Formula  Symmetry  Case  Theory  Result
lanthanum oxyorthosilicate  No. 14  (0 1 1) slab  r2SCAN meta-GGA  specific surface energy 0.9 J/m2
CaMg12Zn23O36  Cm  -  r2SCANh  magnetic moment 0.0 μ_B/atom
YNi4Si  No. 65  (0 0 1) slab, slab: large  BEEF-vdW, on RPBE's structures  ΔE_ads of C* (DFT, BEEF-vdW) 1.92 eV; ΔE_ads of O* (DFT, BEEF-vdW) -1.15 eV; carbon adsorption energy minus oxygen adsorption energy with the BEEF-vdW functional 3.07 eV
Ir2Ge3  R-3c  -  r2SCAN meta-GGA  atomic volume 18 Å³/atom
Sc3InS6  Fdd2  -  HSE06 hybrid DFT  theoretical band gap 2.3 eV
NiBi3  No. 204  (3 1 0) slab, NM calculation  r2SCAN+rVV10  specific surface energy 0.7 J/m2
Sc6TcBi2  P-62m  -  r2SCAN meta-GGA  heat of formation -0.6 eV per atom
KGe3As3  No. 55  -  HSE06 hybrid DFT  theoretical band gap 1.7 eV
K2Hg2NiBr8  No. 12  -  r2SCAN+rVV10  mass density 5.15 g/cm3; decomposition energy ΔEd (compound minus competing phases) 69 meV atom⁻¹; atomization energy per atom 2.51 eV per atom
Na4WO5  P-1  (001) surface  r2SCAN meta-GGA  specific surface energy 0.7 J/m2
Sr2AlO3Br  P21/c  -  r2SCAN meta-GGA  magnetic moment 0.0 μ_B/atom
K2CuVSe4  No. 70  neutral vacancy on the copper sublattice, Cu-rich chemical potentials  r2SCAN meta-GGA  E_f 1.6 eV